Calculated properties

Zr2CN [C2/m]
functional: PBE
minimum first-shell distance around Zr: 2.309 angstrom
first-shell Zr bond distance (max.): 2.353 angstrom

monoclinic Ta3VS10 [Pm]
functional: PET-MAD-S 1.6 (machine-learned potential)
remark: doubtful: it relaxed to a cell whose proportions differ from the given one's by over 8%
volume: 28.2 Å³/atom

rhombohedral ZnGeN2 [R3m]
functional: SevenNet-l3i5 (machine-learned potential)
softest optical mode frequency at q = 0 (negative if unstable): 121.4 cm^-1

SnGe6Pb [P3m1]
functional: PET-OMat-S (machine-learned potential)
C44: 10.99 GPa
Poisson's ratio νH in the Hill approximation: 0.341
polycrystalline longitudinal elastic wave velocity vl: 3.407 km s⁻¹
isotropic aggregate VS: 1.675 km s⁻¹
θD from the mean sound velocity: 185.8 K